Computed values

crystal & case & method & remark & shortest adsorbate–surface H–Mo distance [angstrom] & maximum adsorption-induced Ge–H bond length change [angstrom] \\
\hline
GeH$_4$ adsorbed on Mo(110)-(2×1)-O with 0.5 ML O in threefold hollows & undissociated, 0.89 molecules/nm² & r2SCAN+rVV10 & at best metastable, as a reacted form is lower in r2SCAN+rVV10 & 1.98 & 0.097 \\